Calculated properties

* ordered Cd₀.₇₅Hg₀.₂₅S₀.₇₅Te₀.₂₅ (R3m): r2SCAN+rVV10 heat of formation -0.59 eV atom⁻¹
* YScZr (I4mm): rVV10 (remark: doubtful: it includes the strain energy of another functional's geometry) heat of formation 0.08 eV atom⁻¹